Calculated properties

According to r2SCAN+rVV10, the reaction B-O + H2S → B-SH + H-O of one molecule with one B-O bond in BPSG with an atomic ratio B:P:Si = 3:2:14 (modeled as Si28B6P4O75) (at one 1.35 Å bond picked as typical, with the attacked B bonded to 3 O, and the leaving O to 1 B and 1 Si at an angle of 142° to the bond, before the molecule comes) (remark: the glass is a bond-switching model) has a Bader charge on B at the site of attack of 2.43 e and an AIM charge on the departing oxygen atom of -1.62 e. At the PBEsol on HSE06 geometries level, Si on C's site next to interstitial O in 4H-SiC (P63mc) (4H polytype, charge +1, spin 1/2, on the quasi-cubic site of C, about C1 symmetry, nucleus: Si with 3 C at 1.85 to 1.90 Å, 1 O at 1.96 Å and 1 Si at 2.28 Å, 2.28 Å from the atom with the most spin) (remark: this charge is never the stable one) shows a spin density integrated over the atom's Voronoi cell of 0.161 electrons. According to r2SCAN+rVV10//rev-vdW-DF2, the reaction Ru(C2H5)Cp(CO)2* → Ru(CH3CH)Cp(CO)2* + H* on Ru(10-11) (remark: this method puts whole depositions too far uphill; an adsorbate's ring lies on the surface, and has nearly left its metal) has a reaction energy for separately adsorbed reactants and products of -1.18 eV. At the r2SCAN on HSE06 geometries level, the Si_La defect in A-type La2O3 (charge 0, spin 1/2, about Cs symmetry, nucleus: La with 7 O at 2.35 to 2.74 Å, 8.64 Å from the atom with the most spin) (remark: this charge is never the stable one; probably depends on the cell's size) shows a spin density integrated over the atom's Voronoi cell of 0.004 electrons. According to r2SCAN molecular dynamics, the recoil ejection of Al from the surface of AlN(10-10) with OH on all top-layer Al sites and H on all top-layer N sites, one per site (single recoil event of 24.74 eV, Al knocked outward at 0° to the surface normal, starting 3.09 Å below the highest atom, 4 Al-N bonds to the substrate, 0.93 nm² supercell at 0 K) has a restoring force on the aluminum atom at t = 97.39 fs of 0.43 eV/Å and a restoring force on the aluminum atom at t = 113.34 fs of 0.26 eV/Å. According to r2SCAN, Mg and Ta co-doped wurtzite GaN (4.17% and 2.08% of cation sites, respectively) (fully relaxed, one Ga45Mg2TaN48 SQS, uniform switching through the layered hexagonal (P6_3/mmc) structure) (remark: the same calculation in r2SCAN+rVV10 missed its lab check; real films switch at far lower fields) has an intrinsic coercive field from the maximum slope of the switching path, forward of 36.4 MV/cm and a theoretical intrinsic coercivity from the steepest slope of the polarization-reversal path, backward of 36.5 MV/cm. According to DLPNO-CCSD(T)/CBS//B3LYP-D4 plus ωB97M-V/SMD solvation, OH⁻-mediated Si-Si bond rupture of Si(NH2)3-SiH3 in aqueous solution, a cluster model of SRN (silicon-rich nitride) (plus 3 explicit H2O, etchant conc. 1 M, proceeding associatively) (remark: this method missed its lab check) has a relative Gibbs energy of the post-reaction complex (25 °C, separated reactants as zero) of -98.0 kJ mol⁻¹. At the r2SCAN level, an O vacancy holding two H (charge +2) in amorphous In-Ga-Zn oxide (In:Ga:Zn = 1:3:6) (remark: not checked against measurements; a learned potential made the glass; without the cell's charged background, about 0.2 eV higher per unit of positive charge; with the core hole its sign may differ; some sites aren't minima in HSE06; some sites include a lasting rearrangement of the glass) shows an initial-state ΔEB(O 1s) (mean for non-hydroxyl O within 4 Å of the defect, referenced to the same atoms in the defect-free cell, averaged over 8 sites) of 0.19 eV, an initial-state O 1s core-level shift (CLS) in binding energy, averaged over non-OH O within a 4 Å radius of the defect versus the same atoms in the pristine host, lowest among 8 defect sites of 0.15 eV and an initial-state O 1s BE shift (avg. over non-OH O within 4 Å of the defect vs. same atoms without it, max. of 8 sites) of 0.23 eV.